{"compound": "orthorhombic Mo2Ta", "space_group": "Fmmm", "system": "(100) surface, d_slab = 7.9 Å", "method": "MACE-MPA-0 (machine-learned potential)", "surface energy [J/m²]": 3.37}
{"compound": "tetragonal ordered MgSn0.5Si0.5N2", "space_group": "I-4", "system": "(100) surface, d_slab = 4.7 Å", "method": "PBE", "remark": "doubtful: it includes the strain energy of another functional's geometry", "surface energy [J/m²]": 1.49}